HSE06 run on m-hafnium(IV) oxide, Zr atom occupying a Hf lattice site paired with a vacancy on the O sublattice, O site in a shell of 3 Hf, mean radius 2.08 Å, charge states +1 and 0 with net moments of 1 μB and 0 μB respectively, the 0 state being metastable (remark: such values missed their lab check) finished: lattice relaxation energy in charge state +1, starting from the relaxed structure of charge state 0 = 1.04 eV, dimensionless Huang–Rhys coupling constant S for the defect relaxing in charge state +1 from its charge 0 geometry = 32, energy of the effective phonon mode at charge +1, 1D configuration coordinate for the +1/0 transition = 26 meV, lattice relaxation energy in charge state 0, starting from the relaxed structure of charge state +1 = 0.97 eV, dimensionless Huang–Rhys coupling constant S for the defect relaxing in charge state 0 from its charge +1 geometry = 31, energy of the effective phonon mode at charge 0, 1D configuration coordinate for the +1/0 transition = 25 meV
DD-r²SCAN run on diamond cubic Si in Fd-3m, Fe on Si's site, net spin 4 μB at charge 0 and 5 μB at charge -1 (remark: the spin is unsure; such values missed their lab check) finished: lattice relaxation energy in charge state 0, starting from the relaxed structure of charge state -1 = 0.08 eV, dimensionless Huang–Rhys coupling constant S for the defect relaxing in charge state 0 from its charge -1 geometry = 3.9, energy of the effective phonon mode at charge 0, 1D configuration coordinate for the 0/-1 transition = 20 meV, lattice relaxation energy in charge state -1, starting from the relaxed structure of charge state 0 = 0.09 eV, dimensionless Huang–Rhys coupling constant S for the defect relaxing in charge state -1 from its charge 0 geometry = 4.2, energy of the effective phonon mode at charge -1, 1D configuration coordinate for the 0/-1 transition = 20 meV